Simulation summary

Crystal, Symmetry, Case, Method, Remark, Magnetic moment [μB/atom], experiment
SrRuO3, I4/mcm, at 1.5 GPa, r2SCAN+rVV10, -, 0.40, "SrRuO3 (orthorhombic perovskite, Pnma) at ambient pressure: saturation moment per atom 0.28 μB"
V3NiO8, No. 8, -, PBEsol, -, 0.25, -
Mn2FePdNi2, No. 156, -, PBEsol, -, 1.82, -
MgMnTeO6, No. 149, at 6 GPa, HSE06, not the ground state, 0.33, -